First-principles data

Crystal	Symmetry	System	Functional	Remark	Result
AlN (wurtzite), Be content 4.17% and Si content 4.17% of cation sites	-	stress-free, one quasi-random Al44Be2Si2N48 cell, single domain	r2SCAN meta-GGA	the same calculation in r2SCAN+rVV10 missed its lab check	piezoelectric charge constant d33 4.7 pm/V; piezoelectric charge constant d31 -1.9 pm/V; piezoelectric charge constant d15 -2.1 pm/V; thin-film piezoelectric coefficient d33,f along c, substrate-clamped 3.67 pm/V
reconstructed fluorinated monoclinic ZrO2(-111) surface bearing F, after replacement of 4.5 O atoms per nm² with 2 F each	-	reaction O(surface) + 2 HF(g) → 2 F(surface) + H2O(g), 1.33 nm² cell	RPBE//r²SCAN+rVV10	not checked against measurements; a rebuilt layer, which a real surface needn't reach	average ΔE of reaction over the coverage range from zero to the present coverage -0.96 eV; mean reaction energy between 3.0 nm⁻² and this coverage -0.97 eV
amorphous SiBCN with 8% H (modelled as Si28B24N54C8H10)	-	reaction B-N + HF → B-F + H-N of one molecule with one B-N bond, at the bond with the lowest transition state found	PBE0-D3(BJ) on r²SCAN+rVV10 geometries	barely checked against measurements; the glass is a bond-switching model; this glass's gap and easiest reactions may be those of defects; probably about 0.2 eV too low, to judge by coupled cluster on molecules; the molecule may have easier ways to react; the attacked bond doesn't fully break	energy barrier relative to the most stable pre-reaction complex at the bond 0.14 eV
cobalt	#194	unsupported nanowire of diameter 1.05 nm with its axis along [0001], made, 33 atoms per repeat	r²SCAN on rescaled PBEsol geometries	this method missed its lab check on elements' work functions	work function Φ 4.44 eV
thermal ALD of CoAl on Al/Co-terminated CoAl(110) from CoCp2, then Al(CH3)3	-	doses: 10 Pa for 2 s then 100 Pa for 10 s, with 5 s purges	a mean-field microkinetic model on rev-vdW-DF2 (worse than guessing on published processes)	this model missed its lab check; the model has no sink for the precursor's carbon, so any that stays limits growth; no growth of CoAl, with solid C favoured; that may be false, as this functional puts deposition too far uphill	net growth per cycle (GPC) of Al at 100 °C 0.00 atoms/nm²; net growth per cycle (GPC) of Co at 100 °C 0.00 atoms/nm²; net growth per cycle (GPC) of Al at 200 °C 0.00 atoms/nm²; net growth per cycle (GPC) of Co at 200 °C 0.00 atoms/nm²; net growth per cycle (GPC) of Al at 300 °C 0.00 atoms/nm²; net growth per cycle (GPC) of Co at 300 °C 0.00 atoms/nm²
wurtzite ZnO(0001) surface hydroxylated with 5.6 OH/nm² at bridging sites	-	reaction O-H* + RuO4 → O-RuO3(OH)*, 1.08 nm² cell	optB88-vdW//r²SCAN+rVV10	r2SCAN+rVV10 missed its lab check on barriers; a higher saddle may lie on the way; includes a rearrangement of the surface; the path was followed in a higher electronic state; the polar slab has an unscreened field	Ea from the adsorbed state 0.38 eV
a-InGaZnO4 cooled at a rate of 3 × 10¹² K/s	-	Ga atom (neighbours O at 1.91, 1.92, 2.01 and 2.03 Å; H at 1.61 Å; nearest metal Ga at 2.93 Å; 1.61 Å from the defect) at an O vacancy holding two H (charge +2; as one H on metal and a hydroxyl; the missing O was bonded to 3 Ga; nearest metals Ga at 1.6 Å, Ga at 2.1 Å, Ga at 2.7 Å, Ga at 2.9 Å and In at 3.4 Å)	LAK on r²SCAN geometries	such values missed their lab check; a learned potential made the glass; includes a lasting rearrangement of the glass	⁷¹Ga quadrupole coupling constant (C_Q) -24.4 MHz; asymmetry parameter of the nuclear quadrupole interaction 0.50
gas-phase dissociation SiMe2(NCO) → SiMe2 + NCO	-	-	B2GP-PLYP-D3(BJ)//ωB97X-D3(BJ)	not checked against measurements	bond dissociation energy D_0 4.26 eV